First-principles data

PtK3O2(100) surface in P42/mnm, no. 136, 9.4 Å thick layer | DFT-PBE | mean nearest-neighbor separation 2.259 Å | z_max − z_min of the slab's atomic positions 8.041 Å | minimum distance between any two atoms 1.897 Å